First-principles data

crystal & space group & theory & V/N [Å³/atom] \\
\hline
Cr2Ti3Nb2O13 & P2/m, monoclinic & r2SCAN+U & 11.9 \\
Rb2PdI5 & C2/m & r2SCAN meta-GGA & 43.4 \\
NaMn2O3(OH) & Cmc21, orthorhombic & r2SCAN+U+rVV10 & 9.8 \\
Hf9Os7Hg2Sb2 & P4mm, tetragonal & r2SCAN+rVV10 & 19.0 \\